First-principles data

formula  method  remark  result
one Ni atom on a free-standing trigonal-prismatic (1H) MoS2 monolayer lacking one S atom in the upper face and the S atom directly beneath it  r²SCAN+rVV10  not checked against measurements; the top is a crossing of two electronic states; assumes that the spin changes freely  permeation barrier across the sheet, referenced to the landing site 2.20 eV
single Mn adatom on a free-standing pristine hexagonal SiO2 bilayer  RPBE on r²SCAN+rVV10 geometries  not checked against measurements  permeation barrier across the sheet, referenced to the landing site 1.61 eV
one molybdenum atom on an unsupported, defect-free monolayer of 1T-TiS2  r²SCAN+rVV10  not checked against measurements  permeation barrier across the sheet, referenced to the landing site 1.28 eV; out-of-plane migration barrier through the layer, starting at the deepest site 1.81 eV
one Ag atom on suspended single-layer 1H-MoS2 with one O substituting for S on the upper side  RPBE on r²SCAN+rVV10 geometries  not checked against measurements  E_a for penetration of the sheet from above, from the landing site 6.71 eV; crossing barrier from the lower face to the upper face, with the landed adatom as initial state 6.73 eV
single Cs atom on freestanding pristine monolayer GaS  RPBE on r²SCAN+rVV10 geometries  not checked against measurements  permeation barrier across the sheet, referenced to the landing site 5.79 eV
single Ca atom on a freestanding h-BN monolayer with a tetravacancy made by removing one boron atom and its three nearest neighbours  r²SCAN+rVV10  not checked against measurements; leaving the opening costs more  permeation barrier across the sheet, referenced to the landing site 0.38 eV
single Sn atom on free-standing monolayer 1H-WSe2 with a single W vacancy  RPBE on r²SCAN+rVV10 geometries  not checked against measurements; a trap on the path costs more to leave; from below, a trap on the path costs more to leave; assumes that the spin changes freely; leaving the opening costs more  E_a for penetration of the sheet from above, from the landing site 0.96 eV; crossing barrier from the lower face to the upper face, with the landed adatom as initial state 0.94 eV
one iron atom on an unsupported, defect-free monolayer of 1T-HfSe2  r²SCAN+rVV10  not checked against measurements  permeation barrier across the sheet, referenced to the landing site 2.22 eV
one Fe atom on free-standing graphene with a single C vacancy  r²SCAN+rVV10  not checked against measurements; an electronic state is unsure; leaving the opening costs more  permeation barrier across the sheet, referenced to the landing site 2.53 eV
one Cu atom on free-standing monolayer 1H-TaS2 with two S vacancies, one in each face and as close as they can be  rev-vdW-DF2  not checked against measurements  permeation barrier across the sheet, referenced to the landing site 0.90 eV
one Pd atom on free-standing monolayer 1H-MoS2 with two neighbouring S vacancies in the upper face  rev-vdW-DF2 on r²SCAN+rVV10 geometries  not checked against measurements  E_a for penetration of the sheet from above, from the landing site 4.55 eV; crossing barrier from the lower face to the upper face, with the landed adatom as initial state 2.87 eV
free-standing defect-free H-phase WSe2 monolayer with one W adatom, at 2% biaxial tensile strain  HSE06+rVV10 on r²SCAN+rVV10 geometries  not checked against measurements; the top is a crossing of two electronic states; a trap on the path costs more to leave; assumes that the spin changes freely  permeation barrier across the sheet, referenced to the landing site 0.26 eV
one Au atom on unsupported 1H-MoS2 monolayer with three S columns removed around a single ring  r²SCAN+rVV10  not checked against measurements; leaving the opening costs more  permeation barrier across the sheet, referenced to the landing site 1.50 eV
Al adatom on free-standing 1H-WSe2 monolayer with a WSe_3 vacancy cut from the upper face, one W removed with three of its Se neighbours  HSE06+rVV10 on r²SCAN+rVV10 geometries  not checked against measurements; a trap on the path costs more to leave; from below, a trap on the path costs more to leave; leaving the opening costs more  E_a for penetration of the sheet from above, from the landing site 0.12 eV; crossing barrier from the lower face to the upper face, with the landed adatom as initial state 1.23 eV
isolated Mn atom on suspended pristine graphene  rev-vdW-DF2 on r²SCAN+rVV10 geometries  not checked against measurements; assumes that the spin changes freely  permeation barrier across the sheet, referenced to the landing site 7.08 eV
one Na atom on free-standing monolayer 1H-MoSe2 with two Se vacancies, one in each face and as close as they can be  HSE06+rVV10 on r²SCAN+rVV10 geometries  not checked against measurements  permeation barrier across the sheet, referenced to the landing site 3.87 eV
Zr single atom + 21.8° 5/7 tilt GB (B-B bonds) in free-standing h-BN monolayer  r²SCAN+rVV10  not checked against measurements; assumes that the spin changes freely  E_a for penetration of the sheet from above, from the landing site 2.91 eV; crossing barrier from the lower face to the upper face, with the landed adatom as initial state 3.26 eV
one Pd atom on suspended single-layer 1H-MoSe2 with one O substituting for Se on the upper side  HSE06+rVV10 on r²SCAN+rVV10 geometries  not checked against measurements  E_a for penetration of the sheet from above, from the landing site 3.23 eV; crossing barrier from the lower face to the upper face, with the landed adatom as initial state 3.44 eV
one Cr atom on free-standing monolayer 1T-ZrS2 with one S vacancy in the upper face  rev-vdW-DF2 on r²SCAN+rVV10 geometries  not checked against measurements  E_a for penetration of the sheet from above, from the landing site 2.53 eV; crossing barrier from the lower face to the upper face, with the landed adatom as initial state 2.39 eV
Sc adatom on freestanding O-doped divacancy graphene with 4 O atoms substituted at the vacancy edge  RPBE on r²SCAN+rVV10 geometries  not checked against measurements; leaving the opening costs more  permeation barrier across the sheet, referenced to the landing site 0.67 eV; out-of-plane migration barrier through the layer, starting at the deepest site 1.07 eV
single Cr atom on free-standing ML 1H-WS2 with an in-plane S divacancy, both vacancies in the top face at adjacent sites  r²SCAN+rVV10  not checked against measurements; assumes that the spin changes freely  E_a for penetration of the sheet from above, from the landing site 3.68 eV; crossing barrier from the lower face to the upper face, with the landed adatom as initial state 2.46 eV
Mn adatom on free-standing 1H-WS2 monolayer with a WS_3 vacancy cut from the upper face, one W removed with three of its S neighbours  r²SCAN+rVV10  not checked against measurements; the atom falls into the opening, which then holds it; a hop in from further out wasn't calculated; leaving the opening costs more  E_a for penetration of the sheet from above, from the landing site 0.00 eV; crossing barrier from the lower face to the upper face, with the landed adatom as initial state 0.00 eV
one Ni atom on free-standing pristine monolayer InSe  HSE06+rVV10 on r²SCAN+rVV10 geometries  not checked against measurements; a trap on the path costs more to leave  permeation barrier across the sheet, referenced to the landing site 0.81 eV
one zinc atom on an unsupported, defect-free monolayer of 1T-ZrS2  rev-vdW-DF2 on r²SCAN+rVV10 geometries  not checked against measurements  permeation barrier across the sheet, referenced to the landing site 2.49 eV